DFT results

Tm₂SnS₅ (Imm2) / r2SCAN meta-GGA / G: 26 GPa / modulus of elasticity in tension: 65 GPa